Simulation summary

When the Co(CH3CH(CH3)NCHCHNC(CH3)CH3) adsorbate on the CoAl(110) slab with a terminating layer of Al and Co is calculated with rev-vdW-DF2, the shortest bond from adsorbate Co to surface Al is 2.26 Å, the shortest bond from adsorbate Co to surface Co is 2.41 Å, the shortest bond from adsorbate C to surface Co is 2.06 Å, the shortest bond from adsorbate C to surface Al is 2.48 Å, the shortest bond from adsorbate N to surface Co is 1.94 Å and the longest C-C bond length within the adsorbate is 1.53 Å.